{"compound": "BeHgSe5Zn3", "space_group": "#5", "system": "ordered, space group Imm2, 20% unlike pairs", "method": "PET-OMat-S (machine-learned potential)", "energy relative to the Imm2 ordering with 40% unlike pairs [meV per atom]": -1.581}